Compound  Space group  Method  Result
Ba3AgBi2O9  P-3m1  r2SCAN  mean atoms-in-molecules (AIM) basin volume for Ag 12.5 Å³; mean atoms-in-molecules (AIM) basin volume for Ba 23.4 Å³; mean atoms-in-molecules (AIM) basin volume for Bi 12.8 Å³; mean atoms-in-molecules (AIM) basin volume for O 13.8 Å³
C15H15N3O2  P-1  r2SCAN+rVV10  mean atoms-in-molecules (AIM) basin volume for C 9.8 Å³; mean atoms-in-molecules (AIM) basin volume for H 5.9 Å³; mean atoms-in-molecules (AIM) basin volume for O 17.5 Å³; mean atoms-in-molecules (AIM) basin volume for N 12.4 Å³
HoFe5P3  Pnma, orthorhombic  r2SCAN  mean atoms-in-molecules (AIM) basin volume for Ho 14.2 Å³; mean atoms-in-molecules (AIM) basin volume for Fe 10.9 Å³; mean atoms-in-molecules (AIM) basin volume for P 16.6 Å³
MnPtZn  Imm2, orthorhombic  r2SCAN  mean atoms-in-molecules (AIM) basin volume for Mn 11.1 Å³; mean atoms-in-molecules (AIM) basin volume for Pt 20.1 Å³; mean atoms-in-molecules (AIM) basin volume for Zn 12.2 Å³
LaMgCu17  R3m  r2SCAN  mean atoms-in-molecules (AIM) basin volume for La 19.9 Å³; mean atoms-in-molecules (AIM) basin volume for Mg 6.7 Å³; mean atoms-in-molecules (AIM) basin volume for Cu 13.4 Å³
Ti5Rh6Sn  Immm, orthorhombic  r2SCAN  mean atoms-in-molecules (AIM) basin volume for Ti 9.8 Å³; mean atoms-in-molecules (AIM) basin volume for Rh 19.4 Å³; mean atoms-in-molecules (AIM) basin volume for Sn 15.6 Å³
La4SI5  C2/m, monoclinic  r2SCAN+rVV10  mean atoms-in-molecules (AIM) basin volume for La 25.3 Å³; mean atoms-in-molecules (AIM) basin volume for S 27.7 Å³; mean atoms-in-molecules (AIM) basin volume for I 46.1 Å³
C-type InP3O9  Cc, monoclinic  r2SCAN  mean atoms-in-molecules (AIM) basin volume for In 11.2 Å³; mean atoms-in-molecules (AIM) basin volume for P 2.8 Å³; mean atoms-in-molecules (AIM) basin volume for O 16.6 Å³
Y6PTe5  C2/m  r2SCAN+rVV10  mean atoms-in-molecules (AIM) basin volume for Y 17.0 Å³; mean atoms-in-molecules (AIM) basin volume for P 32.4 Å³; mean atoms-in-molecules (AIM) basin volume for Te 40.5 Å³
SrPdBr4  I-4m2, tetragonal  r2SCAN+rVV10  mean atoms-in-molecules (AIM) basin volume for Sr 19.4 Å³; mean atoms-in-molecules (AIM) basin volume for Pd 23.9 Å³; mean atoms-in-molecules (AIM) basin volume for Br 36.4 Å³
VMn2Pd6  Fmmm, orthorhombic  r2SCAN  mean atoms-in-molecules (AIM) basin volume for V 10.4 Å³; mean atoms-in-molecules (AIM) basin volume for Mn 11.0 Å³; mean atoms-in-molecules (AIM) basin volume for Pd 16.6 Å³
NaPtCd2  Fm-3m, cubic  r2SCAN  mean atoms-in-molecules (AIM) basin volume for Na 7.8 Å³; mean atoms-in-molecules (AIM) basin volume for Pt 26.4 Å³; mean atoms-in-molecules (AIM) basin volume for Cd 20.2 Å³
AsHSe2  P-1, triclinic  r2SCAN+rVV10  mean atoms-in-molecules (AIM) basin volume for As 20.2 Å³; mean atoms-in-molecules (AIM) basin volume for H 7.2 Å³; mean atoms-in-molecules (AIM) basin volume for Se 30.6 Å³
ScRhPdBi  F-43m, cubic  r2SCAN  mean atoms-in-molecules (AIM) basin volume for Sc 10.8 Å³; mean atoms-in-molecules (AIM) basin volume for Rh 20.8 Å³; mean atoms-in-molecules (AIM) basin volume for Pd 19.3 Å³; mean atoms-in-molecules (AIM) basin volume for Bi 21.7 Å³
Sb4SiTe7  P-3m1, trigonal  r2SCAN+rVV10  mean atoms-in-molecules (AIM) basin volume for Sb 25.7 Å³; mean atoms-in-molecules (AIM) basin volume for Si 18.9 Å³; mean atoms-in-molecules (AIM) basin volume for Te 36.2 Å³
Ca2CuSi2  C2/m, monoclinic  r2SCAN  mean atoms-in-molecules (AIM) basin volume for Ca 14.0 Å³; mean atoms-in-molecules (AIM) basin volume for Cu 18.5 Å³; mean atoms-in-molecules (AIM) basin volume for Si 27.7 Å³
Sc2PtZn2  Cmmm, orthorhombic  r2SCAN  mean atoms-in-molecules (AIM) basin volume for Sc 11.1 Å³; mean atoms-in-molecules (AIM) basin volume for Pt 27.3 Å³; mean atoms-in-molecules (AIM) basin volume for Zn 18.0 Å³
Sr3AgPtO6  R-3c, rhombohedral  r2SCAN  mean atoms-in-molecules (AIM) basin volume for Ag 18.3 Å³; mean atoms-in-molecules (AIM) basin volume for Sr 16.1 Å³; mean atoms-in-molecules (AIM) basin volume for Pt 11.4 Å³; mean atoms-in-molecules (AIM) basin volume for O 13.1 Å³
β-MnO2  P4_2/mnm, tetragonal  r2SCAN+U  mean atoms-in-molecules (AIM) basin volume for Mn 6.5 Å³; mean atoms-in-molecules (AIM) basin volume for O 10.6 Å³
Ca2Au3Ga4Sb  P-4m2, tetragonal  r2SCAN  mean atoms-in-molecules (AIM) basin volume for Ca 14.9 Å³; mean atoms-in-molecules (AIM) basin volume for Au 28.0 Å³; mean atoms-in-molecules (AIM) basin volume for Ga 17.8 Å³; mean atoms-in-molecules (AIM) basin volume for Sb 26.9 Å³
V17Mn3Si12  Amm2  r2SCAN  mean atoms-in-molecules (AIM) basin volume for V 10.4 Å³; mean atoms-in-molecules (AIM) basin volume for Mn 11.5 Å³; mean atoms-in-molecules (AIM) basin volume for Si 16.2 Å³
GdCuW2O8  P-1, triclinic  r2SCAN  mean atoms-in-molecules (AIM) basin volume for Gd 14.2 Å³; mean atoms-in-molecules (AIM) basin volume for Cu 12.9 Å³; mean atoms-in-molecules (AIM) basin volume for W 9.1 Å³; mean atoms-in-molecules (AIM) basin volume for O 13.2 Å³
ZrSb(PO4)3  R3c  r2SCAN  mean atoms-in-molecules (AIM) basin volume for Zr 10.0 Å³; mean atoms-in-molecules (AIM) basin volume for Sb 8.5 Å³; mean atoms-in-molecules (AIM) basin volume for P 2.7 Å³; mean atoms-in-molecules (AIM) basin volume for O 16.6 Å³
cubic CsHgCl3  -  r2SCAN+rVV10  mean atoms-in-molecules (AIM) basin volume for Cs 37.9 Å³; mean atoms-in-molecules (AIM) basin volume for Hg 19.0 Å³; mean atoms-in-molecules (AIM) basin volume for Cl 30.2 Å³